With r2SCAN+rVV10, we obtain for polar orthorhombic (Pca21) Hf0.5Zr0.5O2 with Sc on 12.5% of the cation sites and compensating vacancies on 3.12% of the O sites (clamped to the polar phase's (001) plane at 0% biaxial strain, in its own lowest orientation, one quasi-random Hf14Zr14Sc4O62 cell) an effective number of nearest neighbors of O of 3.4 and a mean bond length around O of 2.133 Å.
Calculations on Ca-doped tetragonal (P42/nmc) Hf₀.₇₅Zr₀.₂₅O₂ with Ca on 3.12% of cation sites and compensating vacancies on 1.56% of O sites (zero external stress, random alloy modelled by one Hf₂₃Zr₈CaO₆₃ SQS) with r2SCAN+rVV10 yield an effective number of nearest neighbors of O of 3.3 and a mean bond length around O of 2.144 Å.
With r2SCAN+rVV10, we obtain for tetragonal (P42/nmc) Hf0.5Zr0.5O2 with Pr on 18.8% of the cation sites and compensating vacancies on 4.69% of the O sites (stress-free, one quasi-random Hf13Zr13Pr6O61 cell) (remark: the tetragonal cell is distorted, and is tetragonal only on average; nearer to cubic than to tetragonal) an effective number of nearest neighbors of O of 3.3 and a mean bond length around O of 2.168 Å.